Simulation summary

r2SCAN meta-GGA run on Ni2Ga (#12) finished: lightness (L*) = 81, a* = 0.00, CIE b* = 10, C* (CIELAB color) = 10
r2SCAN+rVV10 run on C18H15NO2 (#2) finished: V_zz at the N nucleus = -7.04 ×10²¹ V/m², N-site field-gradient asymmetry parameter = 0.04, N quadrupolar coupling constant C_Q (absolute value) = 3.48 MHz, maximum nitrogen nuclear quadrupole resonance (NQR) frequency = 2.64 MHz
r2SCAN meta-GGA run on ZrRhAl (Pnma) finished: absorptive part ε_2 of the interband dielectric function averaged from 800 to 2500 nm = 39
r2SCAN meta-GGA run on Pd7As (Fm-3m) finished: real part of the dielectric constant at a wavelength of 633 nm = -12, imaginary part of the dielectric function at 633 nm = 28
r2SCAN meta-GGA run on MnRh3Al2 (P4/mmm) finished: DOS(E_F) = 0.24 per eV per atom
r2SCAN meta-GGA run on layered perovskite Sr2Nb2O7 (#36) finished: modulus of elasticity in shear = 61.5 GPa, tensile modulus = 156 GPa, Poisson's ratio = 0.26, D_calc = 5.14 g/cm^3, B = 99.0 GPa, elastic anisotropy index Aᵁ = 1.0; vs experiment: density = 5.1 g/cm³ (X-ray density)
r2SCAN meta-GGA run on Rh3B2 (#43) finished: imaginary part of the interband dielectric function at 0.5 eV = 69, imaginary part of the interband dielectric function at 0.75 eV = 40, imaginary part of the interband dielectric function at 1 eV = 29, imaginary part of the interband dielectric function at 1.25 eV = 25, imaginary part of the interband dielectric function at 1.5 eV = 21, imaginary part of the interband dielectric function at 2 eV = 16
r2SCAN meta-GGA run on YMgSn (#189) finished: magnetic moment per atom = 0.29 μB/atom
r2SCAN+rVV10 run on C2H4BrN3 (P21/c) finished: VB1–VB2 splitting = 0.00 eV
r2SCAN meta-GGA run on BaCuGa (#198) finished: volume-specific absorption cross-section σ_abs/V of a small sphere in H₂O (400–700 nm) = 21 μm²/μm³, volume-specific absorption cross-section σ_abs/V of a small sphere in H₂O (700–1350 nm) = 4.6 μm²/μm³
r2SCAN meta-GGA run on Cu2AuGaSe4 (I-42m) finished: absorptive part ε_2 of the interband dielectric function averaged from 800 to 2500 nm = 14
r2SCAN meta-GGA run on NaCu2AmF8 (#97) finished: unsigned on-site spin magnetic moment (Cu, w/ SOC) = 0.72 Bohr magnetons, unsigned on-site spin magnetic moment (Am, w/ SOC) = 5.20 Bohr magnetons, net spin magnetic moment including spin–orbit interaction = 3.85 μB per formula unit
r2SCAN+U run on Y2MgVO6 (#12) finished: 4d orbital population per Y atom (occupied states) = 1.2, mean energy of the filled yttrium 4d states measured from the valence band edge = -4.07 eV, 3d orbital population per V atom (occupied states) = 2.9, mean energy of the filled vanadium 3d states measured from the valence band edge = -3.67 eV, 2p orbital population per O atom (occupied states) = 5.0, mean energy of the filled oxygen 2p states measured from the valence band edge = -3.50 eV
r2SCAN meta-GGA run on MnTi5N6 (C2/m) finished: DOS(E_F) = 0.39 per eV per atom
r2SCAN+rVV10 run on NbS2 (#166) finished: Nb 4d partial density of states at the Fermi level per eV per Nb atom = 1.32, S 3p partial density of states at the Fermi level per eV per S atom = 0.24
r2SCAN meta-GGA run on MgZr2Pd3 (#123) finished: DOS(E_F) = 0.69 per eV per atom
r2SCAN meta-GGA run on Nb3V (#225) finished: ⟨V_Bader⟩(Nb) = 18.3 Å3, ⟨V_Bader⟩(V) = 13.8 Å3
r2SCAN meta-GGA run on BaIr2Zn3 (#63) finished: mean atomic volume = 19.4 Å³ per atom
r2SCAN meta-GGA run on CsSrGaF6 (P312) finished: DOS effective mass m_d* of the conduction band = 0.58 m_e, effective density of states in the conduction band at 300 K = 1.1e+19 cm⁻³, energy of the next conduction band above the lowest one = 2.36 eV, effective hole mass = 9.7 m_e, effective hole mass for density of states calculations = 6.0 m_e, valence band effective density of states N_v at 300 K = 3.7e+20 cm⁻³
r2SCAN meta-GGA run on TaV5Ga6 (P2/m) finished: Ga–Ga nearest-neighbor distance = 2.67 Å, V–V nearest-neighbor distance = 2.70 Å, nearest-neighbour bond length d(Ta–V) = 2.74 Å
r2SCAN meta-GGA run on La3IrIn3Ge2 (#189) finished: Ge 4p partial density of states at the Fermi level per eV per Ge atom = 0.065
r2SCAN meta-GGA run on Pd3Bi2S2 (#199) finished: imaginary part of the interband dielectric function at 0.5 eV = 56, imaginary part of the interband dielectric function at 0.75 eV = 38, imaginary part of the interband dielectric function at 1 eV = 36, imaginary part of the interband dielectric function at 1.25 eV = 28, imaginary part of the interband dielectric function at 1.5 eV = 22, imaginary part of the interband dielectric function at 2 eV = 16
r2SCAN meta-GGA run on RaCaSn (Pnma) finished: DOS effective mass m_d* of the conduction band = 0.38 m_e, effective density of states in the conduction band at 300 K = 5.9e+18 cm⁻³, energy of the next conduction band above the lowest one = 0.45 eV, effective hole mass = 1.1 m_e, effective hole mass for density of states calculations = 2.8 m_e, valence band effective density of states N_v at 300 K = 1.2e+20 cm⁻³
r2SCAN+rVV10 run on Sc4SnTe4 (#12) finished: 5s orbital population per Te atom (occupied states) = 1.8, centre of gravity of the occupied Te 5s states with respect to the Fermi energy = -11.51 eV, 5p orbital population per Te atom (occupied states) = 4.6, centre of gravity of the occupied Te 5p states with respect to the Fermi energy = -3.10 eV
r2SCAN+rVV10 run on ordered YTe0.75S0.25 (#166) finished: average Bader charge of Y = 1.63 e, average Bader charge of Te = -1.56 e, average Bader charge of S = -1.85 e
r2SCAN+U+rVV10 run on CoSb2F12 (#2) finished: V_zz at the Co nucleus = 8.81 ×10²¹ V/m², Co-site field-gradient asymmetry parameter = 0.18, Co quadrupolar coupling constant C_Q (absolute value) = 89.5 MHz, maximum cobalt nuclear quadrupole resonance (NQR) frequency = 19.1 MHz, V_zz at the Sb nucleus = 5.15 ×10²¹ V/m², Sb-site field-gradient asymmetry parameter = 0.24
r2SCAN+rVV10 run on RbPaPo3 (#194) finished: (ρλ)_max (worst transport axis) = 498 ×10⁻¹⁶ Ω m²
r2SCAN+rVV10 run on Rb2YbBr4 (#139) finished: distance to the convex hull = 39 meV per atom, cohesive energy = 3.47 eV per atom, D_calc = 4.14 g/cm^3, formation enthalpy with spin-orbit coupling = -2.045 eV per atom
r2SCAN meta-GGA run on Ni5GaB (#123) finished: imaginary part of the interband dielectric function at 3 eV = 11, imaginary part of the interband dielectric function at 5 eV = 6.8
r2SCAN meta-GGA run on NbGe2 (P6222) finished: ⟨V_Bader⟩(Nb) = 14.6 Å3, ⟨V_Bader⟩(Ge) = 16.9 Å3
r2SCAN meta-GGA run on Sc3Mg3PtSi2 (#189) finished: V_zz at the Sc nucleus = 0.79 ×10²¹ V/m², Sc-site field-gradient asymmetry parameter = 0.61, Sc quadrupolar coupling constant C_Q (absolute value) = 4.20 MHz, maximum scandium nuclear quadrupole resonance (NQR) frequency = 0.865 MHz, V_zz at the Mg nucleus = 1.04 ×10²¹ V/m², Mg-site field-gradient asymmetry parameter = 0.45
r2SCAN meta-GGA run on Pt3Bi2S2 (#199) finished: real part of the dielectric constant at a wavelength of 633 nm = 3.7, imaginary part of the dielectric function at 633 nm = 17